## Au6 Ga1 In2 [P-62m]
r2SCAN results
net magnetization: 0.00 μB per atom

## K2Ru3BeP4 [C222]
r2SCAN+rVV10 results
ΔEf: -0.57 eV atom⁻¹